1. nitrogen substituting for oxygen in amorphous indium zinc oxide with In:Zn = 2:1, for EF at the conduction band minimum and ½N2 and ½O2 reservoirs, at the oxygen site formerly bound to zinc at 2.07 and 2.10 Å and indium at 2.17 and 2.32 Å: r2SCAN (remark: a learned potential made the glass; not checked against measurements, and a related check on crystals missed; one site in one model) defect formation energy, q = +1 5.13 eV
2. N occupying the oxygen site in a-InGaZnO4, O site originally coordinated by Ga (1.81 Å), Zn (2.00 Å) and In (2.10 Å), EF at the CBM, referenced to ½N2 and ½O2: HISS (remark: a learned potential made the glass; not checked against measurements, and a related check on crystals missed; a single hole may be bound too weakly; one site in one model) defect formation energy, q = 0 4.93 eV
3. cyclo[CH(Si)CHCHCHCH] adsorbed on Si-terminated CoSi2(111): rev-vdW-DF2 (remark: this method missed its lab check) E_f [SiH4(g)/CH4(g)/H2(g) reference] 4.91 eV
4. CH3CH2CHC adsorbed on Ir(111): RPBE//rev-vdW-DF2 (remark: the same calculation in rev-vdW-DF2 missed its lab check) ΔE_form (ref. CH4(g) and H2(g)) 3.63 eV
5. NH2 adsorbed on (112)-oriented, Si-terminated tetragonal MoSi2 after predeposition of 16.9 Si atoms per nm², cell cross-section 1.24 nm^2: RPBE//rev-vdW-DF2 (remark: the same calculation in rev-vdW-DF2 missed its lab check on clean surfaces; the surface itself rearranges; the layer rearranges into a lower form than its reference; the layer has a lower arrangement that the search missed) ΔE_form (ref. NH3(g) and H2(g)) -0.72 eV, ΔE_ads relative to the clean surface (positive = weaker adsorption) -0.02 eV
6. fluorine substituting for oxygen in amorphous indium zinc oxide with In:Zn = 1:2, for EF at the conduction band minimum and ½F2 and ½O2 reservoirs, at the oxygen site formerly bound to zinc at 1.95 and 1.98 Å and indium at 2.17 and 2.28 Å: HSE06 (remark: a learned potential made the glass; not checked against measurements; one site in one model) defect formation energy, q = +1 -1.68 eV, defect formation energy, q = -1 0.81 eV
7. CH2NC(CH3)NCH2 adsorbed on Ni-terminated δ-Ni2Si(100) (axes b < a < c): rev-vdW-DF2 (remark: this method missed its lab check) E_f [CH4(g)/NH3(g)/H2(g) reference] 4.23 eV
8. B* on Si-terminated TaSi2(10-12) (* = surface-bound atom): RPBE//rev-vdW-DF2 (remark: the same calculation in rev-vdW-DF2 missed its lab check) ΔE_form (ref. BH3(g) and H2(g)) -0.77 eV